Calculated properties

Hf4N5 in I4/m / r²SCAN / shear modulus G: 150 GPa / Young's modulus: 369 GPa
alpha-BaSn(PO$_4$)$_2$ / r²SCAN / shear modulus G: 42 GPa / Young's modulus: 104 GPa
HgGa$_4$Sb$_4$Te in R3m, no. 160 / r2SCAN+rVV10 / shear modulus G: 29 GPa / Young's modulus: 74 GPa
MgCd3Se4 in I-42m / r2SCAN+rVV10 / shear modulus G: 15 GPa / Young's modulus: 41 GPa
Tc$_2$Si in Pnma, no. 62 / r²SCAN / shear modulus G: 90 GPa / Young's modulus: 240 GPa
D023 HfAl3 in I4/mmm / r²SCAN / shear modulus G: 91 GPa / Young's modulus: 216 GPa
ZnAl$_{10}$O$_{16}$ in R3m, no. 160 / r²SCAN / shear modulus G: 115 GPa / Young's modulus: 292 GPa
In2Bi in P63/mmc / r2SCAN+rVV10 / shear modulus G: 11 GPa / Young's modulus: 30 GPa
Mg$_2$MnSbO$_6$ in P1, no. 1 / r2SCAN+U / shear modulus G: 91 GPa / Young's modulus: 230 GPa
Tb$_2$Mg in I4/mmm, no. 139 / r²SCAN / shear modulus G: 22 GPa / Young's modulus: 55 GPa
Sc$_3$SiN in Cmcm, no. 63 / r²SCAN / shear modulus G: 83 GPa / Young's modulus: 201 GPa
HfTaPd$_6$ in P4/mmm, no. 123 / PBEsol / shear modulus G: 93 GPa / Young's modulus: 244 GPa
TmMgSn in I4/mmm / r²SCAN / shear modulus G: 43 GPa / Young's modulus: 105 GPa
Dy$_2$MgTiO$_6$ in P2$_1$/c, no. 14 / r²SCAN / shear modulus G: 99 GPa / Young's modulus: 251 GPa
Ca$_4$MgZn(AsO$_4$)$_4$·4H$_2$O in P$\bar{1}$, no. 2 / r²SCAN / shear modulus G: 44 GPa / Young's modulus: 113 GPa
InSn$_2$Br$_5$ in I4/mcm, no. 140 / r2SCAN+rVV10 / shear modulus G: 11 GPa / Young's modulus: 27 GPa
CsPN$_2$ in Cmce, no. 64 / r²SCAN / shear modulus G: 19 GPa / Young's modulus: 47 GPa
CaRuSi2 in P21/m / r²SCAN / shear modulus G: 58 GPa / Young's modulus: 148 GPa
La$_4$Zn$_2$O in I4/mmm, no. 139 / r²SCAN / shear modulus G: 22 GPa / Young's modulus: 60 GPa
GeNb5Se8 in C2/m / r²SCAN / shear modulus G: 29 GPa / Young's modulus: 76 GPa
Sn$_3$WO$_6$ in P1, no. 1 / r²SCAN / shear modulus G: 7 GPa / Young's modulus: 16 GPa
Ba$_3$Si$_4$P$_6$ in P2$_1$/m, no. 11 / r²SCAN / shear modulus G: 34 GPa / Young's modulus: 86 GPa
In3Te2 in P-3m1 / r2SCAN+rVV10 / shear modulus G: 7 GPa / Young's modulus: 18 GPa
ThAl$_4$Si$_2$ in Cmmm, no. 65 / r²SCAN / shear modulus G: 38 GPa / Young's modulus: 102 GPa
Ce6HoO12 in R-3 / r²SCAN / shear modulus G: 64 GPa / Young's modulus: 169 GPa
laitakarite (Bi$_4$Se$_3$) in R$\bar{3}$m, no. 166 / r2SCAN+D4 / shear modulus G: 19 GPa / Young's modulus: 47 GPa
CuGa$_3$As$_2$Te$_2$ in P$\bar{4}$m2, no. 115 / r2SCAN+rVV10 / shear modulus G: 36 GPa / Young's modulus: 91 GPa
Ta$_6$MoFe in I4/mmm, no. 139 / r²SCAN / shear modulus G: 82 GPa / Young's modulus: 217 GPa
Na$_2$Sn in Cmcm, no. 63 / r²SCAN / shear modulus G: 13 GPa / Young's modulus: 33 GPa
YRh$_2$Si in P6$_3$/mmc, no. 194 / PBEsol / shear modulus G: 81 GPa / Young's modulus: 211 GPa
HoTiFe$_8$Co$_3$ in Imm2, no. 44 / r²SCAN / shear modulus G: 64 GPa / Young's modulus: 168 GPa
Sc2(SeO3)2(SeO4) in P21/c / r2SCAN+rVV10 / shear modulus G: 31 GPa / Young's modulus: 76 GPa